Simulation summary

Q: What does scalar-relativistic r2SCAN give for an isolated pair of neutral He and In atoms (lowest electronic state found, relative to the separate atoms) (remark: not checked against measurements)?
A: The interaction energy at a separation of 0.07 Å is 11401.3 eV, the interaction energy at a separation of 0.1 Å is 6611.5 eV, the interaction energy at a separation of 0.125 Å is 4562.0 eV, the interaction energy at a separation of 0.15 Å is 3318.3 eV, the interaction energy at a separation of 0.2 Å is 1970.2 eV and the interaction energy at a separation of 0.25 Å is 1280.0 eV.

Task: estimate the scalar-relativistic LDA result for an isolated Cu⁰–Nb⁰ atom pair (lowest electronic state found, relative to the separate atoms) (remark: not checked against measurements).
Answer: interaction energy at a separation of 1.3 Å 25.50 eV, interaction energy at a separation of 1.4 Å 14.96 eV, interaction energy at a separation of 1.5 Å 8.377 eV, interaction energy at a separation of 1.6 Å 4.232 eV, interaction energy at a separation of 1.8 Å -0.090 eV and interaction energy at a separation of 2 Å -1.937 eV

Task: estimate the scalar-relativistic r2SCAN result for an isolated Mn⁰–Te⁰ atom pair (lowest electronic state found, relative to the separate atoms) (remark: not checked against measurements).
Answer: interaction energy at a separation of 1.3 Å 46.04 eV, interaction energy at a separation of 1.4 Å 29.98 eV, interaction energy at a separation of 1.5 Å 19.05 eV, interaction energy at a separation of 1.6 Å 11.40 eV, interaction energy at a separation of 1.8 Å 2.780 eV and interaction energy at a separation of 2 Å -0.990 eV

Q: What does scalar-relativistic ωB97M-V give for an isolated pair of neutral Ge and As atoms (lowest electronic state found, relative to the separate atoms) (remark: not checked against measurements)?
A: The interaction energy at a separation of 0.25 Å is 10705.6 eV, the interaction energy at a separation of 0.3 Å is 7013.7 eV, the interaction energy at a separation of 0.35 Å is 4633.5 eV, the interaction energy at a separation of 0.4 Å is 3202.9 eV, the interaction energy at a separation of 0.45 Å is 2301.7 eV and the interaction energy at a separation of 0.5 Å is 1675.9 eV.

Task: estimate the scalar-relativistic CCSD(T) result for an isolated K⁰–Ca⁰ atom pair (lowest electronic state found, relative to the separate atoms) (remark: not checked against measurements).
Answer: interaction energy at a separation of 1.8 Å 8.543 eV, interaction energy at a separation of 2 Å 5.322 eV, interaction energy at a separation of 2.2 Å 3.507 eV, interaction energy at a separation of 2.4 Å 2.449 eV, interaction energy at a separation of 2.6 Å 1.735 eV and interaction energy at a separation of 2.8 Å 1.153 eV

Q: What does scalar-relativistic LDA give for an isolated Cs⁰–Pt⁰ atom pair (lowest electronic state found, relative to the separate atoms) (remark: not checked against measurements)?
A: The interaction energy at a separation of 0.4 Å is 8974.9 eV, the interaction energy at a separation of 0.45 Å is 6264.2 eV, the interaction energy at a separation of 0.5 Å is 4527.4 eV, the interaction energy at a separation of 0.6 Å is 2520.6 eV, the interaction energy at a separation of 0.7 Å is 1452.7 eV and the interaction energy at a separation of 0.8 Å is 871.4 eV.

Q: What does scalar-relativistic CCSD(T) give for an isolated V⁰–In⁰ atom pair (lowest electronic state found, relative to the separate atoms) (remark: not checked against measurements)?
A: The interaction energy at a separation of 0.3 Å is 7406.1 eV, the interaction energy at a separation of 0.35 Å is 4986.1 eV, the interaction energy at a separation of 0.4 Å is 3488.3 eV, the interaction energy at a separation of 0.45 Å is 2520.5 eV, the interaction energy at a separation of 0.5 Å is 1872.8 eV and the interaction energy at a separation of 0.6 Å is 1037.8 eV.

Task: estimate the scalar-relativistic ωB97M-V result for an isolated Ru⁰–Lu⁰ atom pair (lowest electronic state found, relative to the separate atoms) (remark: not checked against measurements).
Answer: interaction energy at a separation of 1.4 Å 23.90 eV, interaction energy at a separation of 1.5 Å 12.55 eV, interaction energy at a separation of 1.6 Å 5.683 eV, interaction energy at a separation of 1.8 Å -0.462 eV and interaction energy at a separation of 2 Å -2.771 eV

Q: What does scalar-relativistic ωB97M-V give for an isolated N⁰–Sc⁰ atom pair (lowest electronic state found, relative to the separate atoms) (remark: not checked against measurements)?
A: The interaction energy at a separation of 0.9 Å is 35.07 eV, the interaction energy at a separation of 1 Å is 18.34 eV, the interaction energy at a separation of 1.1 Å is 8.787 eV, the interaction energy at a separation of 1.2 Å is 3.136 eV, the interaction energy at a separation of 1.3 Å is -0.281 eV and the interaction energy at a separation of 1.4 Å is -2.279 eV.

Task: estimate the scalar-relativistic CCSD(T) result for an isolated pair of neutral He atoms (lowest electronic state found, relative to the separate atoms) (remark: the same calculation in r2SCAN missed its lab check on noble gases' repulsion below 80 eV).
Answer: interaction energy at a separation of 2.2 Å 0.018 eV

Q: What does scalar-relativistic PBE0 give for an isolated pair of neutral Fe and Sr atoms (lowest electronic state found, relative to the separate atoms) (remark: not checked against measurements)?
A: The interaction energy at a separation of 0.6 Å is 905.5 eV, the interaction energy at a separation of 0.7 Å is 528.7 eV, the interaction energy at a separation of 0.8 Å is 300.7 eV, the interaction energy at a separation of 0.9 Å is 174.5 eV, the interaction energy at a separation of 1 Å is 104.7 eV and the interaction energy at a separation of 1.1 Å is 64.34 eV.

Task: estimate the scalar-relativistic LDA result for an isolated pair of neutral Mo and La atoms (lowest electronic state found, relative to the separate atoms) (remark: not checked against measurements).
Answer: interaction energy at a separation of 0.35 Å 8819.4 eV, interaction energy at a separation of 0.4 Å 6070.7 eV, interaction energy at a separation of 0.45 Å 4365.2 eV, interaction energy at a separation of 0.5 Å 3226.1 eV, interaction energy at a separation of 0.6 Å 1824.0 eV and interaction energy at a separation of 0.7 Å 1048.1 eV